First-principles data

According to MACE-MPA-0+D3(BJ) (machine-learned potential), Cu2LaLuO2Se2 (space group P4mm) has a lowest optical-branch frequency at the BZ center (negative for an imaginary mode) of 38.77 cm^-1.

At the HISS level, Mg2V2O7 (space group P-1) (+1.6% uniaxial strain along [100], other dimensions held) shows a calculated electronic band gap of 5.01 eV.

According to HISS+SOC, NiTe (space group Cmcm) (on the lattice of PtTe) has a calculated electronic band gap of 0.00 eV.

According to PET-OMat-S (machine-learned potential), CoMn7 intermetallic (space group Fm-3m) has a cell volume per atom of 11.1 A^3/atom.

According to DFT-PBEsol, palladium(II) sulfate (PdSO4) (space group C2/c) has a Voigt–Reuss–Hill shear modulus of 12.06 GPa, an isotropic Young's modulus in the Voigt–Reuss–Hill (VRH) scheme of 31.48 GPa, an isotropic Poisson ratio (VRH) of 0.304, a vL (polycrystal) of 3.318 km s⁻¹ and an aggregate shear-wave velocity VS of 1.759 km s⁻¹.

According to DFT-r2SCAN, Cl6PRb (space group C2/m) (remark: without LO-TO splitting) has a highest phonon wavenumber at q = 0 (without LO–TO splitting) of 439 cm^-1.

According to DFT (LDA), CrB-type GeY (space group Cmcm) ((001) biaxial strain, ε = +1.6%) has a DOS near EF (about ±0.2 eV) of 0.475 states/eV per atom, an average Fermi velocity of 4.692 10⁵ m/s, a strain energy of 5.931 meV atom⁻¹ and an average in-plane stress (tensile positive) of 2.970 GPa.

At the DFT-HSE06 level, ordered Ga0.5Al1.5NAs (space group Cmm2) (remark: without LO-TO splitting) shows a highest phonon wavenumber at q = 0 (without LO–TO splitting) of 532 cm^-1.